LaAlO3/BiAlO3 interface, strained to NdGaO3 (001); a dielectric-dependent hybrid+SOC (remark: this method failed a lab check: barrier for electrons); conduction band step from LaAlO3 to BiAlO3 -2.035 eV
crystalline AuTa/a-ZrO2 stack, with 7 interfacial O atoms per nm²; DFT (r2SCAN) (remark: a learned potential made the glass; this method failed its lab check); effective work function of the metal on the dielectric 4.293 eV